First-principles data

band alignment (HSE06, as a correction to r²SCAN+rVV10) run on Mg2GaPN4 (010) surface (#7), against: CdTe finished: ΔEc relative to CdTe (HSE06) = 3.28 eV, hole barrier height Φh from CdTe (HSE06) = 0.03 eV, lower of the HSE06 electron and hole injection barriers from CdTe = 0.03 eV
band alignment (HSE06, as a correction to r²SCAN+rVV10) run on MgCdTe2 (P-4m2), (100) surface, against: CdTe finished: ΔEc relative to CdTe (HSE06) = 0.41 eV, hole barrier height Φh from CdTe (HSE06) = 0.34 eV, lower of the HSE06 electron and hole injection barriers from CdTe = 0.34 eV
band alignment (HSE06, as a correction to r²SCAN+rVV10) run on GaN (gallium mononitride), (10-10) facet, against: CdTe finished: ΔEc relative to CdTe (HSE06) = 0.99 eV, hole barrier height Φh from CdTe (HSE06) = 0.65 eV, lower of the HSE06 electron and hole injection barriers from CdTe = 0.65 eV